* 4H-CSi, As_{Si}-Ge_{Si} associate, 4H polytype, charge +1, on the Si site with 4 C at 1.88 to 1.89 Å and the Si site with 4 C at 1.89 to 1.90 Å, atom: As with 4 C at 1.91 to 1.92 Å, part of the defect: r²SCAN Bader charge of As (ground state) 1.35 e
* reaction 5 MoCl₄(g) + 32 SiHCl₃(g) → Mo₅Si₃(s) + 29 SiCl₄(g) + 16 H₂(g): CCSD(T) with measured sublimation enthalpies and rev-vdW-DF2's formation energy of the solid reaction enthalpy at 298 K -21.51 eV
* N_O defect in a-In-Ga-O (In/Ga = 1/5), for EF at the conduction band minimum and ½N₂ and ½O₂ reservoirs, at the oxygen site formerly bound to gallium at 1.86 and 1.89 Å and indium at 2.08 Å: HISS (remark: a learned potential made the glass; not checked against measurements, and a related check on crystals missed; one site in one model) formation energy (charge -1) 3.31 eV
* beta-N₄Si₃, C_{Si} center, N↑ − N↓ equivalent to 0 μB at q = 0 and 1 μB at q = -1: DD-r²SCAN (remark: one charge is never the lowest (negative U)) transition level above valence band (0/-1) 4.64 eV, transition level below conduction band (0/-1) 2.31 eV
* gaseous CoS, name: cobalt monosulfide: binary-encounter-Bethe (BEB) theory on G0W0 levels//ωB97X-D3(BJ) (remark: not checked against measurements) total electron-impact ionization cross section at 70 eV 8.22 Å², total electron-impact ionization cross section at 100 eV 8.08 Å², total electron-impact ionization cross section at 200 eV 6.76 Å², total electron-impact ionization cross section at 500 eV 4.28 Å², total electron-impact ionization cross section at 1000 eV 2.70 Å²
* amorphous oxide of In and Zn in the atomic ratio 1:2, O atom (of a hydroxyl; neighbours Zn at 2.02 Å (which has 4 O), In at 2.15 Å (6 O), In at 2.26 Å (6 O); H at 1.003 Å; 1.0 Å from the defect) at interstitial H (charge +1; as a hydroxyl; nearest metals Zn at 2.2 Å, Zn at 2.5 Å, In at 2.6 Å, In at 2.6 Å and In at 2.8 Å), smeared by 1 eV, energy axis anchored to the peak position measured for ZnO: LAK with a full core hole on r²SCAN geometries (remark: not checked against measurements; a learned potential made the glass) peak cross-section of the O K-edge absorption (1st of 2 peaks) 0.69 Mb, peak cross-section of the O K-edge absorption (2nd of 2 peaks) 1.48 Mb
* gas-phase abstraction Nb((CH3)3CN)(N(CH3)2)3 + OH → Nb(CH3C(CH2)(CH3)N)(N(CH3)2)3 + H2O: PBE0-D3(BJ)//ωB97X-D3(BJ) (remark: the same calculation in ωB97M-V missed its lab check on transition metals' reaction enthalpies) reaction enthalpy at 298 K -60.7 kJ/mol
* I-terminated Si(100)-(2×1) (one I per dimer atom), etch step (*Si)2(*SiI)SiI + H2O(g) → (*Si)2(*SiI)Si(OH) + HI(g) (H2O replacing I), lateral cell size: 1.18 nm²: transition-state theory on r²SCAN+rVV10 (remark: this method missed its lab check on barriers; a higher saddle may lie on the way; includes the strain of a crowded layer) log10 of the rate of crossing the barrier in s⁻¹ (from the gas at 1 Torr, per free site, 25 °C) -11.2, log10 of the rate of crossing the barrier in s⁻¹ (from the gas at 1 Torr, per free site, 250 °C) -5.8, log10 of the rate of crossing the barrier in s⁻¹ (from the gas at 1 Torr, per free site, 600 °C) -2.9, log10 of the rate constant of crossing the barrier in s⁻¹ (from the adsorbed state, 25 °C) -6.0, log10 of the rate constant of crossing the barrier in s⁻¹ (from the adsorbed state, 250 °C) 0.4
* hydrolytic Si–O bond scission by water alone in aqueous SiF₃-OTi(OH)₃ (a molecular model of titanium silicate), pure water, 3 explicit water molecules added, associative alternative to the lowest pathway identified: ωB97M-V/C-PCM//B3LYP-D4 (remark: this method missed its lab check; the metal has fewer neighbors than in many solids, so may react far more easily than its film; the metal may hold too few waters; forms with a further bridge, which can be much lower, were left out) Gibbs energy barrier at 25 °C (largest rise from the reactants or any minimum reached first) 57.2 kJ/mol
* W on Ga's site near the interface of amorphous Al2O3 on amorphous InGa3Zn2O8, 6.4 Å into the amorphous InGa3Zn2O8 from interface 1: HSE06 (remark: one site in one model; shallow levels aren't counted; includes a wider rearrangement of the stack) stable charge with the Fermi level at the VBM of amorphous InGa3Zn2O8 3 e, stable charge with the Fermi level at the CBM of amorphous InGa3Zn2O8 2 e
* corundum (Al₂O₃), Zr_{Al} center, N↑ − N↓ equivalent to 0 μB at q = +1 and 1 μB at q = 0: HSE06 (remark: such energies were too low in their lab check) vertical emission energy if radiative (electron capture at charge +1) 0.80 eV, vertical photoionization energy (electron release from charge 0) 3.14 eV, vertical emission energy if radiative (hole capture at charge 0) 4.97 eV, vertical photoionization energy (hole release from charge +1) 7.32 eV
* amorphous GeS2, reaction Ge-S + NH3 → Ge-NH2 + H-S of one molecule with one Ge-S bond, at the bond with the lowest transition state found: PBE0-D3(BJ) on r²SCAN+rVV10 geometries (remark: barely checked against measurements; a learned potential made the glass; probably about 0.2 eV too low, to judge by coupled cluster on molecules; the attacked bond doesn't fully break) activation barrier (from the molecule's lowest state beside the bond) 1.75 eV
* quartz (O₂Si) [P3₂21], Fᵢ center, spin-polarized, total moment 0 μB at charge state +1 and 1 μB at charge state 0, not the lowest-energy structure but a metastable one at charge state 0: HISS (remark: the same atoms are lower as another defect; a lower electronic state was found; such barriers missed their lab check, and real ones can be far lower) Marcus capture barrier (electron capture at charge +1) 0.58 eV, classical capture barrier from the configuration-coordinate curves (hole capture at charge 0) 0.28 eV, Marcus capture barrier (hole capture at charge 0) 0.34 eV
* clean rutile SnO₂(110) slab, ordered monolayer of C6H6O (R-OH → RO* + H*, R = phenyl, H* on a surface anion), 3.11 × 10¹⁴ molecules/cm², 2 per cell: rev-vdW-DF2 (remark: this kind of calculation missed its lab check; sensitive to the slab's thickness; such tilts were far too large) mean tilt of the tails from the surface normal 43.5 degrees
* the second transition state in the aqueous cleavage of the Hf-O bond of Hf(OH)3-OAl(OH)2(H2O) (a cluster model of doped or mixed HfO2) by HF2⁻, 3 further explicit waters, etchant at 1 mol/L, a path on which the metal first binds the new group; at this point: Hf-F forms: ωB97M-V/SMD//B3LYP-D4 Hf-O Wiberg bond order (bond to the leaving group) 0.43, Hf-F Wiberg bond order (forming bond) 0.11
* HfF₄(100), ligand transfer F* + TiCl4 → Cl* + TiFCl3, which hands Cl to a top Hf atom (originally bonded to 6 F; already with 1 Cl in place of as many F), in-plane supercell area: 1.52 nm2: rev-vdW-DF2//r²SCAN+rVV10 (remark: not checked against measurements) adsorption energy before reaction (negative if bound) -0.53 eV, reaction energy (from the separated reactants to the separated products) 0.28 eV, reaction energy (from the separated reactants to the adsorbed products, before desorption) -0.12 eV, desorption energy of the gaseous product 0.40 eV